Formula  Space group  Functional  Energy of mixing from Sb2O5 and Nb2O5 in the Cmcm structure [meV/atom]
NbSb$_3$O$_{10}$  Cm, No. 8  DFT (PBEsol)  8.937